Calculated properties

According to EV93, KAgTl2O2 (#8) has an average ε∞ of 7.126 and a long-wavelength refractive index n∞ averaged over polarisation directions of 2.670. At the r2SCAN meta-GGA level, GeSi2 (#119) ([001] axis strained uniaxially by +1.2%) shows an energy difference ΔE with respect to the unstrained lattice of 1.133 meV per atom and a stress along the uniaxial loading direction (positive for tension) of 1.527 GPa. According to optB86b-vdW, MnGaO3 (P63/mmc) has a N(E) within ~0.2 eV of EF of 0.259 states/eV per atom, a near-EF spin polarization of 100 % and a largest on-site spin moment of 3.752 μ_B. According to HSE06 hybrid DFT, Ta3Ti3N4 (#99) (remark: doubtful: it includes the strain energy of another functional's geometry) has a ΔEf of -1.16 eV per atom. At the HSE06 hybrid DFT level, CaCuAl (#129) shows a computed Eg of 0.00 eV. According to DFT (PBEsol), Hf2IrAl3 (R-3m) has a wavenumber of the lowest-lying optical phonon at the Brillouin zone centre (negative if imaginary) of 89.77 cm⁻¹, a phonon-limited in-plane resistivity ρab at 300 K of 33.50 μΩ-cm, a phonon contribution to the c-axis resistivity at 300 K of 20.50 μΩ-cm, an e-ph coupling constant of 0.367 and an electronic mean free path at T = 300 K of 5.945 nm. According to BEEF-vdW, Sc2ZrO (#65) has a computed Eg of 0.00 eV. According to HSE06 hybrid DFT, Ba3SrN4Cl2 (P1) (remark: doubtful: a missing or small moment may come from starting with too little spin, or none) has a N(E) within ~0.4 eV of EF of 0.158 states/eV per atom.